Computed values

transition-state theory on rev-vdW-DF2//r2SCAN+rVV10 (no better than guessing on published processes) gives the initial uptake of tetrakis(dimethylamido)molybdenum after the inhibitor (dimethylamino)trimethylsilane (100 Pa; a full layer wherever it stays) on bare Mo(110) versus amorphous Si3N4 with surface densities of 4.3 nm⁻² NH2 and 4.3 nm⁻² NH (precursor partial pressure 10 Pa) (remark: this method missed its lab check on sticking probabilities; first steps on ideal surfaces, not a film's selectivity; one patch of a glass that a learned potential made; the reference surface relaxed to a lower form; the slab has a lower form; this approach missed its lab check on selectivity; uptake on Mo(110) may be too high) an orders of magnitude by which uptake on Mo(110) is faster than on Si3N4 at 150 °C of -11.5, an orders of magnitude by which uptake on Mo(110) is faster than on Si3N4 at 250 °C of -9.8 and an orders of magnitude by which uptake on Mo(110) is faster than on Si3N4 at 350 °C of -8.6.